Calculated properties

Formula; Symmetry; Case; Functional; Remark; Result
Ga–P bond cleavage in Ga(OH)2(H2O)-PH2 (a cluster model of GaP) by HF in aqueous solution; -; no further explicit waters, etchant at 1 mol/L, a path on which the metal first binds the new group; ωB97M-V/SMD//B3LYP-D4; "this method missed its lab check; the metal has fewer neighbors than in many solids, so may react far more easily than its film; the metal may hold too few waters; ωB97M-V's barriers on metals are below measured ones"; "gas-phase electronic energy term in the Gibbs free energy barrier ΔG‡ at 25 °C 105.4 kJ mol⁻¹; solvation contribution to the Gibbs free energy of activation (implicit solvent, 25 °C) -11.3 kJ mol⁻¹; ΔZPVE term in ΔG‡ (25 °C) -14.9 kJ mol⁻¹; thermal enthalpy contribution to ΔG‡ at 25 °C -1.8 kJ mol⁻¹; −TΔS‡ at 25 °C 3.6 kJ mol⁻¹"
self-trapped holes (a peroxide at charge +2) in amorphous In-Ga-Zn oxide (In:Ga:Zn = 4:1:1); -; on atoms within a few Å of an O site at the top of the valence band, originally bonded to Zn at 1.91 Å, Zn at 1.91 Å, In at 2.12 Å; HSE06 (relaxed in HSE06); "a learned potential made the glass; not checked against measurements, and a related check on crystals missed; one site in one model"; "(0/2+) defect level below the bottom of the conduction band 1.32 eV; (1+/2+) defect level below the bottom of the conduction band 1.05 eV; (0/1+) defect level below the bottom of the conduction band 1.59 eV; (0/2+) defect level above the top of the valence band 0.90 eV; (1+/2+) defect level above the top of the valence band 1.17 eV; (0/1+) defect level above the top of the valence band 0.63 eV"
YNiAl4; Cmcm; r²SCAN geometry, a < c < b setting; r2SCAN + Boltzmann transport with a constant mean free path; "this method missed its lab check; so anisotropic that a polycrystal's value can lie far from the mean"; "ordinary Hall coefficient R0 at 295 K in a weak field parallel to a (negative for electron-like carriers) 3.46 ×10⁻¹⁰ m³/C; low-field ordinary Hall constant at 295 K for a field applied along the b direction (positive if hole-like) 1.01 ×10⁻¹⁰ m³/C; ordinary weak-field Hall coefficient at 295 K with the field along the c axis (negative for electron-like carriers) 1.99 ×10⁻¹⁰ m³/C; directionally averaged low-field Hall coefficient R0 at T = 295 K 2.15 ×10⁻¹⁰ m³/C"
SrTiO3 perovskite (2 Er_Ti + 1 O vacancy per 4 f.u.); -; cell relaxed to zero stress, most favorable configuration found, in space group Pm, pseudocubic coordinate system with a ≤ b ≤ c; DFT (LDA); the same calculation in PBEsol on the r2SCAN+rVV10 structure missed its lab check; "ε∞ along a 4.53; optical dielectric constant along the b axis 4.64; high-frequency dielectric constant along c 4.21"
the gas-phase dissociative ionization e⁻ + SnF → Sn + F⁺ + 2 e⁻; -; -; PBE0-D3(BJ)//ωB97X-D3(BJ); "not checked against measurements; an atom's spin-orbit lowering may be too small"; thermodynamic threshold (T = 0 K) 22.25 eV
bare monoclinic-phase ZrO2 (-111) substrate; -; C atom (bonded to O and 2 C, and to O of the surface) of intact adsorbed acetylacetone (enol), adsorbed at an areal density of 0.75/nm²; r2SCAN on r2SCAN+rVV10 geometries; at best metastable, as a reacted form is lower; "atoms-in-molecules (AIM) charge on C in the ground state 0.97 e; Bader charge on C in the core-hole state, including the charge of the hole -0.12 e; number of electrons gained by the adsorbate on core-hole formation from Bader analysis, which overestimates the charge transfer 0.64"
outward diffusion of H at the Cu(100) surface; -; 1.7 H atoms/nm², from its most stable site up to 2.15 Å deep to that on the surface; r2SCAN+rVV10 on rescaled rev-vdW-DF2 geometries; -; overall energy barrier without zero-point correction 0.33 eV
Mo(110) with one threefold-site O atom per two top-layer Mo atoms (2×1 periodicity); -; As atom (bonded to 3 H, and to Mo of the surface) of intact adsorbed AsH3, adsorbed at an areal density of 0.89/nm²; r2SCAN ΔSCF on r2SCAN+rVV10 geometries; "its lab check passed, but had no case like this; its calibration, in a metal, may not carry over; at best metastable, as a reacted form is lower"; As 3d5/2 XPS peak position on a Fermi-referenced binding-energy scale calibrated with one measured line 42.62 eV
K adatom on freestanding monolayer 1T-PtS2; -; -; dielectric-dependent range-separated hybrid r2SCAN; such values missed their lab check; "(0/1+) defect level above the top of the valence band 2.21 eV; (0/1+) defect level below the bottom of the conduction band 0.95 eV; ε(+1/0) vs. vacuum -5.06 eV"
gas-phase reaction AsMe2Et → AsMe2 + Et; -; -; a collision-limit estimate on CCSD(T)//PBE0-D3(BJ); not checked against measurements; "log10 k∞ (s⁻¹), upper bound, 200 °C -9.4; log10 k∞ (s⁻¹), upper bound, 300 °C -4.4; log10 k∞ (s⁻¹), upper bound, 400 °C -0.9"
adsorbed CH3F on clean anatase-TiO2(101); -; non-dissociative adsorption, θ = 0.86 nm⁻²; RPBE-D3//r2SCAN+rVV10; not checked against measurements; adsorption energy (negative if bound) -0.43 eV
bond scission of adsorbed SiH2F that gives SiHF* and H* on rhodium (211); -; -; harmonic transition-state theory on RPBE//rev-vdW-DF2; a bond is so stretched that an adsorbate may be little more than its pieces; "log10(kf/s⁻¹) at 200 °C 13.0; log10(kf/s⁻¹) at 300 °C 13.0; log10(kf/s⁻¹) at 400 °C 13.1"
dried amorphous SiO2, with strained, exposed Si and 1.4 free OH per nm²; -; reaction B2H6 → B2H5* + H* (in which further bonds part too, opening one of the surface's Si-O bonds), 1.45 nm² cell; ωB97M-V//r2SCAN+rVV10; "not checked against measurements; one patch of a glass that a learned potential made; other bonds change too; the slab has a lower form"; reaction energy before product desorption, relative to the separated reactants -1.63 eV
ScSi; Cmcm; interstitial Sc; DFT (r2SCAN); "not checked against measurements; uses lower magnetic states in which it wasn't relaxed"; effective formation energy at 300 °C and exact stoichiometry 5.76 eV
wurtzite InN; P63mc; Ge on In's site, charge +1, no free-carrier scattering, 1e20 defects/cm³, averaged over directions; r2SCAN + T-matrix and Boltzmann transport; "this method missed its lab check on dopants that give free carriers; the defect's scattering is probably a little low"; "lattice thermal conductivity reduction at room temperature 41 %; Δ(1/κ) at room temperature 6.0 m K/kW"
m-HfO2(-111) fluorinated to 18.3 F atoms/nm²; -; one impact of a neutral 5 eV H atom, incident along the normal, aimed at a point 0.1 Å from the highest Hf atom, on a line that passes 0.54 Å from F 1.8 Å above the top and 0.10 Å from Hf at the top, slab at 0 K, depths below the host's highest atom, negative above it; r2SCAN molecular dynamics; one trajectory, not a mean; "projectile depth at 11.8 fs -1.84 angstrom; projectile depth at 14 fs -1.63 angstrom; projectile depth at 21 fs -1.38 angstrom; projectile depth at 27.9 fs -1.65 angstrom; projectile depth at 34.8 fs -2.69 angstrom; projectile depth at 41.4 fs -3.89 angstrom"